When interstitial B in Au (Fm-3m) (under 1 bar each of B2H6 and H2, if no compound forms) is calculated with PBEsol on rescaled r2SCAN geometries (remark: the same calculation in r2SCAN missed its lab check on heats of solution; beyond the dilute limit, so only a formal value), the base-10 logarithm of the solid solubility of boron at 800 °C in atoms per matrix atom is -1.3.
When the point defect B$_{\mathrm{i}}$ in vanadium monocarbide (Fm-3m, cubic) (in equilibrium with B$_{2}$H$_{6}$ and H$_{2}$ at 1 bar each, compound phases excluded) is calculated with r2SCAN+rVV10 on rescaled r2SCAN geometries (remark: not checked against measurements; run without spin, though r2SCAN would give the crystal moments), the base-10 logarithm of the solid solubility of boron at 100 °C in atoms per matrix atom is -17.2, the base-10 logarithm of the solid solubility of boron at 400 °C in atoms per matrix atom is -7.3 and the base-10 logarithm of the solid solubility of boron at 800 °C in atoms per matrix atom is -2.6.